Computed values

Compound; Symmetry; Theory; Result
FeSi-type RuSi; P213; r2SCAN; bulk modulus 222 GPa
BaAlSn3; C2/m; r2SCAN; formation energy -0.39 eV per atom
trigonal Sn2Ge2Sb5; P-3m1; r2SCAN+rVV10; "density 6.44 g/cm³; energy above competing phases 35 meV/atom; cohesive energy 3.20 eV/atom; states at Fermi level 0.24 per eV per atom"
tetragonal strontium manganese nitride SrMnN2; P4/nmm; r2SCAN; volume 13.3 Å³ per atom